* Y$_2$RhIr$_3$ (No. 166): r²SCAN shear modulus 85.5 GPa, Young's modulus 225 GPa, Poisson ratio 0.31, density 13.4 g/cm³, hydrostatic bulk modulus 202 GPa, universal anisotropy index 0.24
* La$_2$Cu$_4$Zn$_5$ (No. 69): r²SCAN shear modulus 38.0 GPa, Young's modulus 99.6 GPa, Poisson ratio 0.31, density 7.38 g/cm³, hydrostatic bulk modulus 87.3 GPa, universal anisotropy index 0.18